- α-cristobalite SiO2(101) slab terminated by 4.9 single Si–OH groups per nm² of surface, etch step (*O)2(*S)SiF + H2O(g) → (*O)2SiF(OH) + *SH (H2O breaking the Si-S back bond; S in place of one of the site's O neighbours), supercell cross-section 1.63 nm²: HSE06-D3(BJ)//r2SCAN+rVV10 (remark: not checked against measurements) reactant adsorption energy (negative if bound) -0.59 eV, reaction energy ΔEr (product relative to isolated reactants) 0.40 eV, reaction energy from separated reactants to product at the most favorable site found 0.21 eV
- monoclinic ZrO2(-111) with a bridging hydroxyl coverage of 4.5 OH/nm², reaction O-Zr(C5H5)(NMe2)2* + O3 → O-Zr(NMe2)2(C5H5O3)* (oxidant's insertion; following O-H* + ZrCp(NMe2)3 → O-Zr(C5H5)(NMe2)2* + HNMe2; the grafted Zr is bonded to two O of the surface), periodic surface cell, 1.33 nm²: r2SCAN+rVV10 (remark: not checked against measurements; an electron probably moves on adsorption; the surface has already gained unpaired spins) adsorption energy before reaction (negative if bound) -1.53 eV